HSE06 predicts that the cadmium–cadmium complex (Cd_Ga–Cd_Ga) in wurtzite GaN (P6_3mc, #186) (charge +1, spin 3/2, about C1 symmetry, nucleus: Ga with 4 N at 1.94 Å, 3.86 Å from the atom with the most spin) (remark: the isotropic part lacks core polarization) has a gallium-69 hyperfine parameter along the principal axis of weakest coupling of -31.6 MHz, a ⁶⁹Ga A-tensor eigenvalue of intermediate magnitude of -33.5 MHz and a principal value of A(⁶⁹Ga) with the greatest magnitude of -33.6 MHz.